Calculated properties

Co2NiSi6 (P-3m1, #164), neutral cobalt vacancy (V_Co), simulation box of 36 atoms
functional: GGA-PBEsol
density of states N(E) averaged over approximately EF ± 0.4 eV: 0.232 states/eV per atom

PbSnSSe (R3m), (11-20) surface, 8.5 Å film
functional: GGA-PBEsol
valence band maximum below the vacuum level: 4.44 eV